DFT results

* Ca1 Cu1 N1 P1 (P4/nmm, #129): MACE-MPA-0 (machine-learned potential) elastic constant C44 58.73 GPa, ν_VRH 0.275, isotropic aggregate VP 6.225 km s⁻¹, polycrystalline transverse sound velocity 3.470 km s⁻¹, ΘD (elastic) 472.0 K